Computed values

At the rev-vdW-DF2 level, TiBr₄* dissociation into TiBr₃* and Br* on Al-terminated Al₃Ti(110) with 17.1 preadsorbed H atoms per nm² (supercell area of 1.4 nm²) (remark: the layer rearranges into a higher form than its reference, and a lower one may exist; the search may have missed a lower arrangement of the layer) shows a stretched Ti-Br bond length in the TS geometry (bond breaking) of 3.37 angstrom, a magnitude of the TS imaginary frequency with the slab atoms held fixed of 48 1/cm, a q_Bader(ads) at the TS of -0.64 e and a ZPVE correction to the forward barrier height of -0.01 eV.